compound	system	method	remark	log10 of the rate constant for desorption in s⁻¹ at 200 °C	log10 of the rate constant for desorption in s⁻¹ at 300 °C	log10 of the rate constant for desorption in s⁻¹ at 400 °C
CH3CH(CH3)NCCH2 adsorbed on Si-terminated NiSi2(111)	-	detailed balance with unit sticking on rev-vdW-DF2	this method missed its lab check on binding energies	-3.7	0.3	3.1
Rh(Me-amd)(CO)2 adsorbed on Rh(111)	Me-amd: N,N'-dimethylacetamidinate	detailed balance with unit sticking on optB88-vdW//rev-vdW-DF2	the same calculation in rev-vdW-DF2 missed its lab check on binding energies	-16.7	-10.3	-5.8
CH3I on the (111) surface of iridium	-	detailed balance with unit sticking on RPBE//rev-vdW-DF2	the same calculation in rev-vdW-DF2 missed its lab check on binding energies	13.2	13.5	13.7
CH3CH2CH3 adsorbate on the Al/Sc-terminated Al3Sc(111) facet	-	detailed balance with unit sticking on r2SCAN+rVV10//rev-vdW-DF2	the same calculation in rev-vdW-DF2 missed its lab check on binding energies	11.4	12.0	12.4
SiCl3CH2CHCH2 adsorbate on the Co/Si-terminated CoSi(100) facet	-	detailed balance with unit sticking on rev-vdW-DF2	this method missed its lab check on binding energies; an adsorbed state has a lower form, perhaps behind a barrier	2.5	5.3	7.3
MoCl5 adsorbate on the silicon-terminated (112) face of tetragonal-phase MoSi2	-	detailed balance with unit sticking on rev-vdW-DF2	this method missed its lab check on binding energies; some starts fell apart, so it may be short-lived	-18.0	-11.7	-7.3
CH4 on Si-terminated MnP-type RhSi(011), axes b < a < c	-	detailed balance with unit sticking on r2SCAN+rVV10//rev-vdW-DF2	the same calculation in rev-vdW-DF2 missed its lab check on binding energies	11.0	11.1	11.2
CO on the (110) surface of tungsten	-	detailed balance with unit sticking on optB88-vdW//rev-vdW-DF2	the same calculation in rev-vdW-DF2 missed its lab check on binding energies	-4.0	-0.5	1.9
SiHI3* on Si-terminated Mo3Si(110)	-	detailed balance with unit sticking on rev-vdW-DF2	this method missed its lab check on binding energies	-6.5	-2.4	0.4
Al(hfac)(CH3)2 adsorbed on Cu(111)	hfac: hexafluoroacetylacetonate	detailed balance with unit sticking on r2SCAN+rVV10//rev-vdW-DF2	the same calculation in rev-vdW-DF2 missed its lab check on binding energies	9.2	10.6	11.6
HI* on Si-terminated TaSi2(10-12)	-	detailed balance with unit sticking on r2SCAN+rVV10//rev-vdW-DF2	the same calculation in rev-vdW-DF2 missed its lab check on binding energies	11.4	12.0	12.3
RuO4 on the (10-11) surface of ruthenium	-	detailed balance with unit sticking on RPBE//rev-vdW-DF2	the same calculation in rev-vdW-DF2 missed its lab check on binding energies; some starts fell apart, so it may be short-lived	-29.3	-21.3	-15.7
CH3N(CH3)CH2CHCH2 adsorbed on Al-terminated θ-CuAl2(001)	-	detailed balance with unit sticking on optB88-vdW//rev-vdW-DF2	the same calculation in rev-vdW-DF2 missed its lab check on binding energies	-1.5	2.1	4.7
CH3CH(CH3)CH3* on Al-terminated RuAl(100)	-	detailed balance with unit sticking on optB88-vdW//rev-vdW-DF2	the same calculation in rev-vdW-DF2 missed its lab check on binding energies	10.7	11.4	11.8
N2 on the Ni/Si-terminated NiSi(010) surface (b < a < c setting)	-	detailed balance with unit sticking on r2SCAN+rVV10//rev-vdW-DF2	the same calculation in rev-vdW-DF2 missed its lab check on binding energies	11.4	12.0	12.3
SiBr3Cl adsorbed on C54-TiSi2(111) with Si termination	-	detailed balance with unit sticking on optB88-vdW//rev-vdW-DF2	the same calculation in rev-vdW-DF2 missed its lab check on binding energies	11.3	12.2	12.8
cod adsorbed on Si-terminated IrSi(011) (axes b < a < c)	cod: 1,5-cyclooctadiene	detailed balance with unit sticking on optB88-vdW//rev-vdW-DF2	the same calculation in rev-vdW-DF2 missed its lab check on binding energies	2.5	5.5	7.6
adsorbed cyclo[C(CH2CH3)(SiH3)CHCHCHCH] on the Si-terminated CoSi2(111) surface	-	detailed balance with unit sticking on r2SCAN+rVV10//rev-vdW-DF2	the same calculation in rev-vdW-DF2 missed its lab check on binding energies	11.1	12.0	12.7
adsorbed SiH3OC(CH3)(CHC(CH3)(O)) on Mo(110)	-	detailed balance with unit sticking on r2SCAN+rVV10//rev-vdW-DF2	the same calculation in rev-vdW-DF2 missed its lab check on binding energies; a lower, chelated state may have been missed; some starts fell apart, so it may be short-lived	-32.5	-23.3	-16.9
NH3* on Al-terminated Al3Ta(110)	-	detailed balance with unit sticking on optB88-vdW//rev-vdW-DF2	the same calculation in rev-vdW-DF2 missed its lab check on binding energies	6.7	8.1	9.0
H2 adsorbate on the N/Ti-terminated TiN(100) facet	-	detailed balance with unit sticking on r2SCAN+rVV10//rev-vdW-DF2	the same calculation in rev-vdW-DF2 missed its lab check on binding energies	12.6	12.7	12.8
CO adsorbed on Co(0001)	-	detailed balance with unit sticking on optB88-vdW//rev-vdW-DF2	the same calculation in rev-vdW-DF2 missed its lab check on binding energies	-2.0	1.0	3.2
AlH3(N(CH3)3) adsorbed on Al/Co-terminated CoAl(110)	-	detailed balance with unit sticking on rev-vdW-DF2	this method missed its lab check on binding energies	-18.8	-12.6	-8.3
AlH(CH3)Cl adsorbed at the Al-terminated γ-TiAl(110) surface	-	detailed balance with unit sticking on r2SCAN+rVV10//rev-vdW-DF2	the same calculation in rev-vdW-DF2 missed its lab check on binding energies; the slab's lower magnetic state isn't used	-2.9	0.6	3.1
TiI4 adsorbed on Si-terminated TiSi(210) (axes b < c < a)	-	detailed balance with unit sticking on rev-vdW-DF2	this method missed its lab check on binding energies	-14.9	-9.3	-5.4
Al(N(CH3)2)2Cp adsorbed on the Al/Rh-terminated RhAl(110) surface	-	detailed balance with unit sticking on rev-vdW-DF2	this method missed its lab check on binding energies; some starts fell apart, so it may be short-lived	-8.3	-3.0	0.6
Al(CH3)Cl2 adsorbate on the Al/Ir-terminated IrAl(110) facet	-	detailed balance with unit sticking on RPBE//rev-vdW-DF2	the same calculation in rev-vdW-DF2 missed its lab check on binding energies	8.2	9.7	10.8
CH3 adsorbate on the Hf/N-terminated HfN(100) facet	-	detailed balance with unit sticking on optB88-vdW//rev-vdW-DF2	the same calculation in rev-vdW-DF2 missed its lab check on binding energies; the program warned about an electronic state	-10.9	-6.4	-3.2
chd adsorbed on Al-terminated Al3Ti(110)	chd: 1,3-cyclohexadiene	detailed balance with unit sticking on optB88-vdW//rev-vdW-DF2	the same calculation in rev-vdW-DF2 missed its lab check on binding energies	8.5	9.9	10.8
N2 adsorbed on N-terminated ε-TaN(10-11)	-	detailed balance with unit sticking on RPBE//rev-vdW-DF2	the same calculation in rev-vdW-DF2 missed its lab check on binding energies	7.2	8.8	10.0
Al(N(CH3)2)2(Me-amd) adsorbed on Al/Ni-terminated NiAl(110)	Me-amd: N,N'-dimethylacetamidinate	detailed balance with unit sticking on rev-vdW-DF2	this method missed its lab check on binding energies	0.2	4.2	7.1
SiCl3OH on the Ru/Si-terminated CsCl-type RuSi(110) surface	-	detailed balance with unit sticking on r2SCAN+rVV10//rev-vdW-DF2	the same calculation in rev-vdW-DF2 missed its lab check on binding energies	10.1	11.2	12.0